With r2SCAN+rVV10, we obtain for the band of the O-H stretch of OH bonded to Hf and Si (one mode per cell) at the reacting site before the step Hf-O-H* + Zr(NMe2)4 → Hf-O-Zr(NMe2)3* + HNMe2 (earlier: HfCl4 binds at O-H and loses Cl as HCl, then H2O replaces the grafted group's Cl with OH, releasing HCl (three times)) on α-cristobalite SiO2(101) slab bearing 4.9 single silanols (≡Si-OH) per square nanometer of surface (supercell cross-section 1.6 nm²) (remark: not checked against measurements) an infrared intensity per cell for polarization perpendicular to the surface of 15 km/mol.
With rev-vdW-DF2, we obtain for the band of the skeletal bend at CH bonded to two C and two W (mixed with the W-C stretch of CH bonded to two C and W; one mode per cell) at the reacting site after the step RuCp2 → Ru(C5H5)* + C5H5* on adsorbate-free W(110) (supercell cross-section 1.1 nm²) (remark: not checked against measurements; the product may have lower forms) an infrared intensity per cell for polarization perpendicular to the surface of 0.0 km/mol.
With r2SCAN+rVV10, we obtain for the band of the rock of GeH3 bonded to Si (mixed with the motion of the slab's own bonds; 2 modes per cell) at the reacting site after the step GeH4(g) → GeH3* + H* (at the two atoms of one dimer (bare Si and bare Si)) on Si(001)-2×1 surface without adsorbates (supercell cross-section 2.4 nm²) (remark: not checked against measurements; the product may have lower forms) an infrared intensity per cell for polarization perpendicular to the surface of 1.1 km/mol.
Calculations on the band of the antisymmetric stretch of H bonded to Ru and Si (mixed with the symmetric stretch of H bonded to Ru and Si; bend of SiH bonded to three Ru; one mode per cell) at the reacting site before the step Cl* + SiH3* → SiH3Cl (earlier: SiH3Cl dissociates at its bond to Cl) on adsorbate-free Ru(0001) (supercell cross-section 1.0 nm²) with rev-vdW-DF2 (remark: not checked against measurements) yield an infrared intensity per cell for polarization perpendicular to the surface of 1.3 km/mol.
With PBEsol, we obtain for the band of the Si-N stretch of NH2 bonded to Si (mixed with the motion of the slab's own bonds; 9 modes per cell) on β-Si3N4(0001) with 6.0 NH2 and 6.0 NH per nm² (1.5 nm² cell) (remark: not checked against measurements) an infrared intensity per cell for polarization perpendicular to the surface of 87 km/mol.
With PBEsol, we obtain for the band of the Mo-O stretch of O bonded to Mo and Ti (one mode per cell) at the reacting site before the step MoO2Cl* → MoO2* + Cl* (earlier: MoO2Cl2 dissociates at its bond to Cl) on bare (101) facet of anatase-phase TiO2 (supercell cross-section 1.2 nm²) (remark: not checked against measurements; rough, from few k-points) an infrared intensity per cell, sum of the two in-plane polarizations of 300 km/mol.
With PBEsol, we obtain for the band of the rock of CH3 bonded to Al (the higher in wavenumber of 2 such; 2 modes per cell) at the reacting site after the step O-H* + AlMe3 → O-AlMe2* + CH4 on a-InGaZnO4 surface at a coverage of 6.9 OH/nm² (supercell cross-section 1.2 nm²) (remark: not checked against measurements; one small patch, and a learned potential made the glass; the product may have lower forms) an infrared intensity per cell for polarization perpendicular to the surface of 25 km/mol.